Computed values

We ran HSE06@PBE on MgS [P63mc] and found that its calculated smallest direct gap is 4.365 eV.
We ran MACE-MPA-0 (machine-learned potential) on the (100) surface of CsAuO [Cmcm] (11.6 Å film) and found that its surface energy is 0.2 J/m2.
We ran PET-MAD-S 1.6 (machine-learned potential) on Mg5Cd [P-62m] and found that its bulk modulus is 41 GPa.
When N substituting for C (site 4 of 8) in Mo3Si5C8 [P3m1] (4.17% N) is calculated with LDA, the density of states within about 0.4 eV of the Fermi level is 0.398 states/eV per atom.